Simulation summary

[HSE06 on r2SCAN geometries] amorphous InGaZnO4 quenched at 3 K/ps, O atom (bonded to 2 In and 2 Zn at 2.03 to 2.21 Å), defect-free, quenched sample 5 (remark: such values missed their lab check; a learned potential made the glass): quadrupole coupling C_Q of ¹⁷O = 3.37 MHz